DFT results

PET-OMat-S (machine-learned potential) run on Mo2Co3Ni (P-6m2) (remark: without LO-TO splitting) finished: highest zone-center phonon frequency = 267 cm⁻¹
DFT-LDA run on orthorhombic InGa2P2Sb (No. 44), -1.5% uniaxial deformation along [010] finished: energy relative to the unstrained cell = 1.836 meV/atom, uniaxial stress, positive in tension = -1.608 GPa